First-principles data

According to r2SCAN+rVV10 with HSE06 band edges, tetragonal ZnGeAs2 (110)/cubic BaSnO3 (110) has a valence band offset ΔEv (positive if lower in BaSnO3) of 3.17 eV and a conduction band offset ΔEc (positive if lower in BaSnO3) of 1.61 eV.